Simulation summary

pristine Co(0001), ordered monolayer of the sulfonic acid C10H5F17O3S (R-SO3H → RSO3* + ½ H2, R = 1H,1H,2H,2H-perfluorodecyl) by r²SCAN+rVV10 on rev-vdW-DF2 geometries (remark: this kind of calculation missed its lab check) → packing density with the lowest energy per molecule (out of 2.72, 3.17 and 3.81) 3.81 molecules/nm²
antipolar orthorhombic (Pbca) HfO2 with N on 1.56% of the anion sites and H on 1.56% of the anion sites, supercell of Hf32O62NH, σ_ij = 0 for all components by r²SCAN+rVV10 (remark: not checked against measurements) → energy relative to the polar Pca21 phase -18.3 meV per formula unit
RuAl [Pm-3m, no. 221], C-H interstitial pair, CsCl-type structure, 108-site supercell, separation 3.38 Å, 1 shared host neighbour, C with 2 Al and 4 Ru neighbours, H with 2 Ru and 2 Al neighbours by DFT-r2SCAN (remark: not checked against measurements) → binding energy (positive if they attract) -0.023 eV
rutile-type TiO2 with 1 Bi on the Ti sublattice and 1 F on the O sublattice per 16-formula-unit cell, minimum-energy configuration among those tried, full stress relaxation, space group 42, ideal-rutile a ≤ b by DFT (LDA) (remark: not checked against measurements; the rutile cell can't hold a distortion that may lower it) → lattice constant a 4.596 Å, lattice constant b 4.596 Å, lattice constant c 2.973 Å, volume per formula unit 31.39 Å³, largest deviation of a cell angle from 90° 1.1 degrees
gaseous SiN, name: silicon mononitride by binary-encounter-Bethe (BEB) theory on G0W0 levels//ωB97X-D3(BJ) (remark: not checked against measurements) → total electron-impact ionization cross section at 100 eV 5.11 Å², total electron-impact ionization cross section at 200 eV 3.91 Å², total electron-impact ionization cross section at 500 eV 2.23 Å², total electron-impact ionization cross section at 1000 eV 1.33 Å²
pristine (110) face of NiAl, ordered monolayer of the alkyne C20H38 (R-C≡CH → RCC* + ½ H2, R = octadecyl), packing density 3.46 molecules/nm², 2 per supercell by BEEF-vdW on rev-vdW-DF2 geometries (remark: this kind of calculation missed its lab check; such changes were mostly too negative) → change in work function on coating -1.45 eV
monoclinic HfO2, substitutional carbon impurity at the oxygen site next to a copper interstitial, charge 0, spin 1/2, on the O site with 4 Hf at a mean 2.20 Å, about C1 symmetry, nucleus: Cu with 1 C at 1.87 Å, 2 O at 1.91 to 1.98 Å and 3 Hf at 2.59 to 2.72 Å, part of the defect, 1.87 Å from the atom with the most spin by PBEsol on HSE06 geometries → net spin on the atom (in its Voronoi cell) 0.127 electrons
amorphous oxide with a metal composition of In:Ga:Zn = 1:1:4, O atom (bonded to 1 In and 3 Zn; 3.85 Å from the defect) at an O vacancy (charge 0; the missing O was bonded to 4 Zn; nearest metals Zn at 1.6 Å, Zn at 1.9 Å, Zn at 1.9 Å, Zn at 3.0 Å and In at 3.6 Å) by LAK on r²SCAN geometries (remark: such values missed their lab check; a learned potential made the glass) → quadrupole coupling C_Q of ¹⁷O -2.33 MHz
W [Im-3m], free-standing 1.12 nm thick (110) film, 5 atomic layers, with 7 Cl atoms/nm² adsorbed in an ordered layer on the top face, 300 K, current along [001] by DFT-r2SCAN (remark: not checked against measurements; the adsorbed atoms are so close that they probably repel and overlap) → ballistic conductance per width (Fermi level shifted by -0.2 eV) 12.1 G₀/nm, ballistic conductance per width (Fermi level shifted by -0.1 eV) 12.0 G₀/nm, ballistic conductance per width (Fermi level shifted by +0.1 eV) 11.9 G₀/nm, ballistic conductance per width (Fermi level shifted by +0.2 eV) 12.9 G₀/nm
acetic acid adsorbed on α-quartz SiO2(0001) with 9.7 F per nm², molecularly adsorbed at 0.70 per nm² by RPBE-D3//r²SCAN+rVV10 (remark: not checked against measurements) → adsorption energy (negative if bound) -0.25 eV
rhombohedral LaAlO3, silver interstitial by DFT-HSE06 (remark: a further charge may be stable; a lower state may be missing; the guest may have taken a host atom's site; this method missed its lab check) → lowest stable charge -1 e
p(2×1)-O/Mo(110) (0.5 ML, threefold hollow), surface Mo atom (bonded to O and 10 Mo, and to F of the adsorbate; 1.1 Å below the adsorbate-free surface's top heavy atom) beside intact adsorbed CF2, adsorption density 0.89 nm⁻² by PBEsol ΔSCF on r²SCAN+rVV10 geometries (remark: its lab check passed, but had no case like this) → core-level Mo 3d5/2 binding energy (from the Fermi level, calibrated to one measured line) 228.09 eV, core-level Mo 3d5/2 binding-energy shift (relative to the substrate's own line) 0.20 eV